monoclinic BiO2(100)/orthorhombic InGaN2(010) [wurtzite (10-10)] junction / r²SCAN+rVV10 with HSE06 band edges / valence offset (film less substrate): -1.25 eV / conduction offset (film less substrate): -0.536 eV
tetragonal ZnSnP2(110)/zinc-blende BeTe(110) junction / r²SCAN+rVV10 with HSE06 band edges / valence offset (film less substrate): -0.0843 eV / conduction offset (film less substrate): -0.751 eV
monoclinic Lu2WO6(001)/cubic Si(110) junction / r²SCAN+rVV10 with HSE06 band edges / valence offset (film less substrate): -3.75 eV / conduction offset (film less substrate): -0.119 eV
half-Heusler ZrCoBi(110)/rock-salt KF(100) junction / r²SCAN+rVV10 with HSE06 band edges / valence offset (film less substrate): 6.80 eV / conduction offset (film less substrate): -0.308 eV
stannite Cu2CdSnTe4(001)/stannite Cu2CdGeTe4(001) junction / r²SCAN+rVV10 with HSE06 band edges / valence offset (film less substrate): -0.00125 eV / conduction offset (film less substrate): -0.0142 eV
Pnma P2O5(100) on P63mc CdSe(11-20) / r²SCAN+rVV10 with HSE06 band edges / valence offset (film less substrate): -4.95 eV / conduction offset (film less substrate): 1.20 eV
orthorhombic La4O4Se3(110)/cubic CdTe(110) junction / r²SCAN+rVV10 with HSE06 band edges / valence offset (film less substrate): -0.705 eV / conduction offset (film less substrate): 0.233 eV
trigonal CaMg2Sb2(0001)/hexagonal MoSe2(0001) junction / r²SCAN+rVV10 with HSE06 band edges / valence offset (film less substrate): 1.33 eV / conduction offset (film less substrate): 1.10 eV
P21/m HfS3(001) on Fm-3m KF(100) / r²SCAN+rVV10 with HSE06 band edges / valence offset (film less substrate): 1.33 eV / conduction offset (film less substrate): -5.14 eV
cubic PbS(100)/tetragonal SrHCl(001) junction / r²SCAN+rVV10 with HSE06 band edges / valence offset (film less substrate): 2.19 eV / conduction offset (film less substrate): -2.41 eV
half-Heusler TaRuSb(110)/tetragonal CuGaS2(110) junction / r²SCAN+rVV10 with HSE06 band edges / valence offset (film less substrate): 0.426 eV / conduction offset (film less substrate): -0.511 eV
rhombohedral BaTiO3(11-20)/cubic Li3Sb(110) junction / r²SCAN+rVV10 with HSE06 band edges / valence offset (film less substrate): -3.33 eV / conduction offset (film less substrate): -0.694 eV
SiO2(001) (P4_12_12)/anti-Ruddlesden-Popper Ca4P2O(001) junction / r²SCAN+rVV10 with HSE06 band edges / valence offset (film less substrate): -4.60 eV / conduction offset (film less substrate): 0.922 eV
cubic TiCoSb(110)/cubic GeTe(110) junction, coincidence cell 4 / r²SCAN+rVV10 with HSE06 band edges / valence offset (film less substrate): -0.918 eV / conduction offset (film less substrate): 0.201 eV
I41/amd Mg2NF(101) on P4/nmm LaOF(101), fit 4 / r²SCAN+rVV10 with HSE06 band edges / valence offset (film less substrate): 2.43 eV / conduction offset (film less substrate): -0.295 eV
trigonal Cs2PtC2(10-10)/hexagonal MoSe2(0001) junction / r²SCAN+rVV10 with HSE06 band edges / valence offset (film less substrate): 1.28 eV / conduction offset (film less substrate): 1.40 eV
orthorhombic FeP2(010)/rhombohedral CuInO2(11-20) junction / r²SCAN+rVV10 with HSE06 band edges / valence offset (film less substrate): 0.0321 eV / conduction offset (film less substrate): -0.0404 eV
Pmmm KAuO2(010) on P-4m2 CdZnTe2(112) [zincblende (110)] / r²SCAN+rVV10 with HSE06 band edges / valence offset (film less substrate): -0.251 eV / conduction offset (film less substrate): 1.12 eV
orthorhombic CsS(101)/cubic InP(110) junction / r²SCAN+rVV10 with HSE06 band edges / valence offset (film less substrate): -1.08 eV / conduction offset (film less substrate): 0.241 eV
rhombohedral Sr2NI(0001)/rhombohedral Al2O3(0001) junction / r²SCAN+rVV10 with HSE06 band edges / valence offset (film less substrate): 0.621 eV / conduction offset (film less substrate): -4.78 eV
triclinic Ca2V2O7(101)/ferroelectric orthorhombic ZrO2(100) junction / r²SCAN+rVV10 with HSE06 band edges / valence offset (film less substrate): 0.448 eV / conduction offset (film less substrate): -0.543 eV
Pm-3m KHgF3(100) on P42/mnm GeO2(100) / r²SCAN+rVV10 with HSE06 band edges / valence offset (film less substrate): 1.78 eV / conduction offset (film less substrate): 0.193 eV
hexagonal SrP(10-10)/tetragonal CuInSe2(110) junction / r²SCAN+rVV10 with HSE06 band edges / valence offset (film less substrate): 0.364 eV / conduction offset (film less substrate): 0.759 eV
orthorhombic Zn2SnO4(001) [spinel (100)]/cubic KBr(110) junction / r²SCAN+rVV10 with HSE06 band edges / valence offset (film less substrate): 0.307 eV / conduction offset (film less substrate): -2.39 eV
monoclinic ZnSiO3(110)/tetragonal CuGaSe2(101) junction / r²SCAN+rVV10 with HSE06 band edges / valence offset (film less substrate): -3.14 eV / conduction offset (film less substrate): 1.05 eV
F-43m AlP(100) on I-42m Cu2CdSnS4(001) / r²SCAN+rVV10 with HSE06 band edges / valence offset (film less substrate): 0.622 eV / conduction offset (film less substrate): 1.82 eV
cubic KHgF3(110)/hexagonal MoTe2(0001) junction / r²SCAN+rVV10 with HSE06 band edges / valence offset (film less substrate): -1.62 eV / conduction offset (film less substrate): -0.666 eV
I4/mmm Sr4As2O(001) on P21 HfZrO4(001) [ferroelectric hafnia (100)] / r²SCAN+rVV10 with HSE06 band edges / valence offset (film less substrate): 3.24 eV / conduction offset (film less substrate): -0.732 eV
cubic BaO(100)/cubic CsPbCl3(100) junction / r²SCAN+rVV10 with HSE06 band edges / valence offset (film less substrate): -1.57 eV / conduction offset (film less substrate): 0.104 eV
Pnma LaInO3(100) on P42/mnm SnO2(100) / r²SCAN+rVV10 with HSE06 band edges / valence offset (film less substrate): 0.120 eV / conduction offset (film less substrate): 1.62 eV
rhombohedral CrI3(0001)/trigonal SrMg2Sb2(0001) junction / r²SCAN+rVV10 with HSE06 band edges / valence offset (film less substrate): -0.946 eV / conduction offset (film less substrate): -0.762 eV
P-4m2 InGaAs2(001) [zincblende (100)] on Fm-3m NdN(100) / r²SCAN+rVV10 with HSE06 band edges (remark: 4f levels left out) / valence offset (film less substrate): 0.707 eV / conduction offset (film less substrate): 0.770 eV